DFT results

Formula & Space group & System & Method & Remark & Result \\
\hline
Ru3RhPt2 & P3m1 & neutral Pt-on-Ru antisite (next to 3 Rh and 9 Ru), 54-atom cell, from the pure elements & PET-OMat-S (machine-learned potential) & - & ΔEf 0.17 eV \\
SnSi8C & R3m & (11-20) surface, 3.8 Å film & DFT-PBEsol & - & ⟨dNN⟩ 2.171 angstrom; geometric slab thickness excluding atomic radii 2.905 angstrom; closest atom–atom distance 1.815 angstrom \\
cubic Si8C7Ge & No. 216 & substitutional P impurity at the C site (site 2 of 2), 1 in 28 & rMS-RPBEl & doubtful: it includes the strain energy of another functional's geometry & substitution energy 0.56 eV \\
LaZnPO & P4/nmm & (101) surface, 7.3 Å film & DFT-PBEsol & - & VBM depth below vacuum 2.92 eV \\
monoclinic Pd5Pt (010) surface & No. 12 & 8.2 Å film & DFT-PBEsol & - & calculated energy gap 0.00 eV \\
hexagonal Sc5As3 & No. 193 & neutral Sc monovacancy (15-fold site), 48-atom cell & HISS & - & average DOS within approximately ±0.4 eV of the Fermi level 0.535 states/eV per atom \\
cubic AlRu2Nb & No. 225 & substitutional Bi impurity at the Nb site, 1 in 8 & DFT-PBEsol & - & average DOS within approximately ±0.4 eV of the Fermi level 0.115 states/eV per atom \\
tetragonal VAgF6 & No. 132 & neutral vanadium antisite on the Ag site, 32-atom cell & DFT-HSE06 & doubtful & calculated maximum gap around the Fermi energy 1.914 eV \\